Computed values

Task: estimate the r²SCAN+rVV10 result for the (001) surface of ZrSe2S [P21/m] (ending in 2 Se over Zr).
Answer: E_surf 0.18 J/m^2

Task: estimate the r²SCAN+rVV10 result for the (100) surface of AgBi2F12 [P-1] (ending in F over 2 F).
Answer: E_surf 0.23 J/m^2